uncovered (110) face of molybdenum, surface Mo atom (bonded to 10 Mo, and to I and Ti of the adsorbate; 0.1 Å above the adsorbate-free surface's top heavy atom; one of 2 alike) beside intact adsorbed TiI4, coverage 0.89 per nm²
functional: r²SCAN+rVV10
remark: partly dissociated, with a bond stretched by over 18%; at best metastable, as a reacted form is lower
shortest bond length Mo-Mo: 2.67 Å
longest bond length Mo-Mo: 3.20 Å
bond length Mo-I (to the adsorbate): 2.89 Å
bond length Mo-Ti (to the adsorbate): 3.26 Å